First-principles data

Q: What does r²SCAN give for ordered Cd0.5Hg0.5C2N2SeS (space group C2)?
A: The static k value is 6.3.

Q: What does PBEsol give for Br1 Cl1 H2 O2 Rb4 (space group Pm)?
A: The static k value is 7.0.

Task: estimate the PBEsol result for Al4 Ga1 In1 P6 (space group P3m1) (biaxially strained by -3% in the (0001) plane).
Answer: static k value 11.1

Task: estimate the PBEsol result for Be1 Se1 Te4 Zn4 (space group Imm2) (biaxially strained by -1.5% in the (001) plane).
Answer: static k value 10.9

Task: estimate the PBEsol result for F2 H8 N1 P1 (space group F-43m) (remark: doubtful: two programs disagree under PBEsol).
Answer: static k value 45.9

Task: estimate the r²SCAN result for Hf2 La1 Na1 O6 (space group R3).
Answer: static k value 45.9

Q: What does PBEsol give for H6 K1 Rh1 Sr1 (space group F-43m)?
A: The static k value is 8.5.

Q: What does r²SCAN+D4 give for Cs2 O4 Rb2 Th1 (space group C2/m)?
A: The static k value is 11.4.

Q: What does r²SCAN give for Al1 Au1 S2 (space group C2/c) (biaxially strained by -1.5% in the (001) plane)?
A: The static k value is 11.2.

Q: What does PBEsol give for RbCuC2 (space group P4/mmm)?
A: The static k value is 7.2.

Q: What does PBEsol give for Au1 Cs1 Se2 Zn1 (space group Cmme) ([001]–[100] shear strain: +1.12%)?
A: The static k value is 11.0.

Task: estimate the r²SCAN result for SrHe2TiF6 (space group Fm-3m).
Answer: static k value 5.7

Q: What does r²SCAN give for ordered KNaSe0.5Te0.5 (space group P4mm)?
A: The static k value is 8.4.

Task: estimate the PBEsol result for GeN (space group Pnnm) (remark: doubtful).
Answer: static k value 11.6

Q: What does PBEsol give for YAgS2 (space group C2)?
A: The static k value is 16.4.

Q: What does PBEsol give for O1 S1 Si1 (space group I2_12_12_1)?
A: The static k value is 6.2.